compound; space group; functional; result
MgBaAsH; P3m1; G0W0 with the Wannier-Mott model (from r2SCAN); lowest direct exciton energy (G0W0+BSE) 3.25 eV
Zn2KPS; I4mm; G0W0 with the Bethe-Salpeter equation (from r2SCAN); "lowest direct exciton energy (G0W0+BSE) 3.00 eV; calculated binding energy of the exciton associated with the optical gap 0.22 eV"
beta-SrCN2; -; G0W0 with the Bethe-Salpeter equation (from r2SCAN); "lowest direct exciton energy (G0W0+BSE) 5.10 eV; calculated binding energy of the exciton associated with the optical gap 1.38 eV"
ReInO4F2; P1; G0W0 with the Bethe-Salpeter equation (from r2SCAN); "lowest direct exciton energy (G0W0+BSE) 3.25 eV; calculated binding energy of the exciton associated with the optical gap 1.97 eV"
NbICl3; Imm2; G0W0 with the Wannier-Mott model (from r2SCAN); lowest direct exciton energy (G0W0+BSE) 1.00 eV
AlTlCs2H6; Fm-3m; G0W0 with the Bethe-Salpeter equation (from r2SCAN); "lowest direct exciton energy (G0W0+BSE) 3.22 eV; calculated binding energy of the exciton associated with the optical gap 0.20 eV"
SrBe2P2O8; P-3; G0W0 with the Bethe-Salpeter equation (from r2SCAN); "lowest direct exciton energy (G0W0+BSE) 8.75 eV; calculated binding energy of the exciton associated with the optical gap 1.43 eV"